Computed values

fergusonite lutetium orthoniobate
functional: MGGAC
remark: doubtful
CBM effective mass: 1.74 m_e

Ba1 C4 Sr1 (No. 8), superlattice with a 1 + 1 repeat
functional: rMS-RPBEl
CBM effective mass: 0.58 m_e

Ag1 Au1 Ga2 S4 (No. 17), superlattice with a 2 + 2 repeat
functional: mTASK
CBM effective mass: 0.18 m_e

Ca1 Na2 Sb2 Sr1 (No. 115), superlattice with a 1 + 1 repeat
functional: r2SCAN
remark: doubtful
CBM effective mass: 0.60 m_e

Cs1 P1 Pb1 (No. 160)
functional: PBEsol
CBM effective mass: 0.43 m_e

SrLiCuO2 (P-4m2), 2 + 2 superlattice
functional: r2SCAN
CBM effective mass: 0.59 m_e

As2 C1 Cs1 K1 (No. 12), superlattice with a 4 + 4 repeat
functional: r2SCAN
remark: doubtful
CBM effective mass: 1.29 m_e

Cl1 H2 I3 Y2 (No. 156)
functional: rVV10
CBM effective mass: 0.97 m_e

Cs1 Rh1 S2 (No. 166)
functional: HSE06
CBM effective mass: 0.39 m_e

Al2 As3 Ga2 P1 (No. 25)
functional: PBEsol
remark: doubtful
CBM effective mass: 0.16 m_e

Bi2 Lu1 O8 Y1 (No. 5), superlattice with a 1 + 1 repeat
functional: r2SCAN
CBM effective mass: 0.32 m_e

K2AlInSb2 (Cm), 1 + 1 superlattice
functional: HSE06
CBM effective mass: 0.19 m_e

Ag1 H4 Li3 S2 Se2 (No. 3), superlattice with a 2 + 2 repeat
functional: HSEsol
CBM effective mass: 0.38 m_e

Mg2 S2 Se1 Te1 Zn2 (No. 25), superlattice with a 1 + 1 repeat
functional: PBEsol
CBM effective mass: 0.17 m_e

AGS (AgGaS₂) (No. 156)
functional: HSE06
CBM effective mass: 0.34 m_e

Ca1 Ge1 Mg1 N4 Si1 (No. 1), superlattice with a 2 + 2 repeat
functional: optPBE-vdW
CBM effective mass: 0.31 m_e